Task: estimate the PBEsol on r²SCAN+rVV10 geometries result for Nb dopant on the Ga sublattice at the (10$\bar{1}$0)-plane 180° domain wall in wurtzite GaN (the zigzag inversion boundary IDB*, charge +2, one defect per 99 Å² of wall, wall moving held flat) (remark: not checked against measurements).
Answer: barrier for the same area of wall without the defect 3.305 eV

Task: estimate the transition-state theory on HSE06-D3(BJ)//r²SCAN+rVV10 with a CCSD(T) cluster correction result for the etch step (*O)SiF3 + CF2(g) → SiF3-CF2-*O (CF2 inserting into the Si-O back bond; once the site has reacted with 2 HF) on low-cristobalite SiO$_{2}$(101) surface with 4.9 F per 100 Å² (1.63 nm² cell) (remark: r2SCAN+rVV10 missed its lab check on barriers).
Answer: log10 of the rate of crossing the barrier in s⁻¹ (from the gas at 1 Torr, per free site, 25 °C) -15.9, log10 of the rate of crossing the barrier in s⁻¹ (from the gas at 1 Torr, per free site, 250 °C) -8.9, log10 of the rate of crossing the barrier in s⁻¹ (from the gas at 1 Torr, per free site, 600 °C) -5.1, log10 of the rate constant of crossing the barrier in s⁻¹ (from the adsorbed state, 25 °C) -11.5, log10 of the rate constant of crossing the barrier in s⁻¹ (from the adsorbed state, 250 °C) -2.0 and log10 of the rate constant of crossing the barrier in s⁻¹ (from the adsorbed state, 600 °C) 3.1

Q: What does a collision-limit estimate on PBE0-D3(BJ) with Lindemann falloff give for the gas-phase reaction Rh(hfac)(CO)2 → Rh(CO)2 + hfac (hfac: hexafluoroacetylacetonate) (remark: not checked against measurements)?
A: The log10 of an upper bound on the rate constant in s⁻¹ (300 °C, in 100 Pa of N2) is -16.5.

Task: estimate the LAK on r²SCAN geometries result for a Zn atom (neighbours O at 1.89, 1.91 and 1.92 Å; H at 1.83 Å; nearest metal Zn at 2.69 Å; 1.83 Å from the defect) at interstitial H (charge 0; as H on metal; nearest metals Zn at 1.8 Å, Zn at 1.8 Å, Zn at 2.6 Å, Zn at 2.7 Å and Zn at 3.1 Å) in amorphous Ga-Zn oxide (Ga:Zn = 1:5) (remark: a learned potential made the glass; the structure isn't a minimum in HSE06; the isotropic part lacks core polarization; this form is never the stable one in HSE06).
Answer: isotropic ⁶⁷Zn hyperfine coupling -32.4 MHz, principal ⁶⁷Zn hyperfine value (smallest in size) -19.3 MHz, principal ⁶⁷Zn hyperfine value (middle in size) -36.6 MHz and principal ⁶⁷Zn hyperfine value (largest in size) -41.4 MHz

Task: estimate the DD-PBE0 on HSE06 geometries result for a zinc-on-gallium antisite defect in InGaZnO$_{4}$ (space group #10) (Ga and Zn ordered in rows, charge 0, spin 1/2, about Cs symmetry).
Answer: net spin on all the Ga atoms -0.01 electrons, net spin on all the In atoms 0.00 electrons, net spin on all the O atoms 1.00 electrons and net spin on all the Zn atoms 0.01 electrons

Task: estimate the optB88-vdW//PBE0-D3(BJ) result for the gas-phase reaction AlHBr2 → AlBr2 + H (remark: not checked against measurements).
Answer: reaction enthalpy at 298 K 331.6 kJ/mol

Task: estimate the r²SCAN result for an O atom (bonded to 4 In; 3.22 Å from the defect) at interstitial H (charge +1; as a hydroxyl; nearest metals In at 2.7 Å, In at 2.8 Å, In at 2.8 Å, Ga at 3.0 Å and In at 3.2 Å) in amorphous InGaO_x (In/Ga = 3/1) (remark: not checked against measurements; a learned potential made the glass; includes a lasting rearrangement of the glass; without the cell's charged background, about 0.2 eV higher per unit of positive charge; with the core hole its sign may differ).
Answer: initial-state O 1s binding-energy shift (relative to its element's mean in the defect-free film) -0.16 eV and initial-state O 1s binding-energy shift (relative to the same atom without the defect) 0.07 eV

Task: estimate the r²SCAN on HSE06 geometries result for Al on Ti's site in tetragonal SrTiO3 (space group I4/mcm) (charge +1, spin 1, about C1 symmetry, nucleus: Al with 6 O at 1.87 to 1.94 Å, part of the defect, 1.94 Å from the atom with the most spin) (remark: some of the distortion may be the host's own; the isotropic part lacks core polarization).
Answer: isotropic ²⁷Al hyperfine coupling a -16.0 MHz and axial ²⁷Al hyperfine coupling b (A∥ = a + 2b) -0.11 MHz